DFT results

Pd6CuSb2 (C2/m); r2SCAN; ρλ along the worst axis: 16.0 ×10⁻¹⁶ Ω m²
CaCuP2 (Fmm2); r2SCAN; ρλ along the worst axis: 71.1 ×10⁻¹⁶ Ω m²
NbVW6 (Cmmm); r2SCAN; ρλ along the worst axis: 11.4 ×10⁻¹⁶ Ω m²
Y₂IrAu₃Ga₄ (No. 115); r2SCAN; ρλ along the worst axis: 17.0 ×10⁻¹⁶ Ω m²
Lu₆MoSb₂ (No. 189); r²SCAN+rVV10; ρλ along the worst axis: 180 ×10⁻¹⁶ Ω m²
zirconium thallium carbide (No. 194); r2SCAN; ρλ along the worst axis: 71.5 ×10⁻¹⁶ Ω m²
Ni2PtZn2 (C2/m); r2SCAN; ρλ along the worst axis: 10.7 ×10⁻¹⁶ Ω m²
V₂Mo₃Ru (No. 141); r2SCAN; ρλ along the worst axis: 10.3 ×10⁻¹⁶ Ω m²
Ti₁₃Nb₃ (No. 38); r2SCAN; ρλ along the worst axis: 12.6 ×10⁻¹⁶ Ω m²; transport spin polarization Pt: 3 %
ordered ZrNiCuIn₀.₅Al₀.₅ (No. 115); r2SCAN; ρλ along the worst axis: 20.2 ×10⁻¹⁶ Ω m²
Co₄PdAl₅ (No. 123); r2SCAN; ρλ along the worst axis: 20.3 ×10⁻¹⁶ Ω m²
BaZnGa (No. 12); r2SCAN; ρλ along the worst axis: 30.4 ×10⁻¹⁶ Ω m²
WMnPt₂ (No. 123); r2SCAN; ρλ along the worst axis: 17.1 ×10⁻¹⁶ Ω m²
Sr₂CuTaS₅ (No. 36); r2SCAN; ρλ along the worst axis: 619 ×10⁻¹⁶ Ω m²
La3Sb2Se (Immm); r²SCAN+rVV10; ρλ along the worst axis: 30.6 ×10⁻¹⁶ Ω m²
MgAg₅ (No. 155); r2SCAN; ρλ along the worst axis: 10.5 ×10⁻¹⁶ Ω m²
LaNi₂Ga₂ (No. 139); r2SCAN; ρλ along the worst axis: 9.81 ×10⁻¹⁶ Ω m²
Y4GaTeSe2 (P2/m); r²SCAN+rVV10; ρλ along the worst axis: 28.5 ×10⁻¹⁶ Ω m²
RhPd₁₄Zn (No. 38); r2SCAN; ρλ along the worst axis: 14.8 ×10⁻¹⁶ Ω m²; transport spin polarization Pt: 21 %
SrCa₂Ga₂Al₂ (No. 166); r2SCAN; ρλ along the worst axis: 38.3 ×10⁻¹⁶ Ω m²
Ag5AuZn4 (C2/m); r2SCAN; ρλ along the worst axis: 16.2 ×10⁻¹⁶ Ω m²
Ca₈Pd₂Bi (No. 12); r2SCAN; ρλ along the worst axis: 37.6 ×10⁻¹⁶ Ω m²
LaSc2NiIr2Sn3 (Amm2); r2SCAN; ρλ along the worst axis: 45.2 ×10⁻¹⁶ Ω m²
Laves phase U₂Fe₃Ge (No. 194); r2SCAN; ρλ along the worst axis: 22.1 ×10⁻¹⁶ Ω m²; transport spin polarization Pt: 28 %